Calculated properties

crystal & symmetry & theory & cell volume per atom [Å³/atom] \\
\hline
Hf2TiCS2 & R-3m & DFT-r2SCAN & 14.9 \\